DFT results

GLLB-SC run on LiTaO3 [No. 167] finished: theoretical lowest direct band-gap energy E_dir = 5.889 eV; vs lab value: LiTaO3 (R3c): smallest direct gap 4.9 eV (298 K)
HSE06@PBE run on rhombohedral KNbO3 [No. 160] finished: theoretical lowest direct band-gap energy E_dir = 4.846 eV
GW (G0W0 from PBE) run on AlBN2 [P-6m2] finished: theoretical lowest direct band-gap energy E_dir = 4.471 eV
RPBE run on WSSe, sheet, biaxial in-plane strain ε = +2% finished: theoretical lowest direct band-gap energy E_dir = 1.419 eV
PBE0 run on Cu2ScGaO4 [No. 164] finished: theoretical lowest direct band-gap energy E_dir = 4.167 eV
HSE06 run on ZnHgS2 [No. 115], +1.5% axial strain in the [100] direction finished: theoretical lowest direct band-gap energy E_dir = 1.618 eV
LDA run on ScZnInO4 [R3m], +1.5% shear strain between [0001] and [11-20] finished: theoretical lowest direct band-gap energy E_dir = 1.845 eV
PBE0@PBE run on Li2GeS3 [No. 36] finished: theoretical lowest direct band-gap energy E_dir = 4.548 eV
GGA-PBE run on Ga5AlAs6 [No. 156], lattice fixed to that of Ga5AlP6 finished: theoretical lowest direct band-gap energy E_dir = 0.991 eV
HSE06@PBE run on In4Al3GaS12 [R3] finished: theoretical lowest direct band-gap energy E_dir = 1.961 eV
GGA-PBEsol run on K2TaVO6 [No. 38], biaxially strained by -2.25% in the (001) plane finished: theoretical lowest direct band-gap energy E_dir = 2.545 eV
r2SCAN+rVV10 run on GaS [No. 186], [1-100], [11-20] shear strain component = +3.38% finished: theoretical lowest direct band-gap energy E_dir = 2.083 eV; vs lab value: unstrained GaS (hexagonal layered, P63/mmc): smallest direct gap 3.1 eV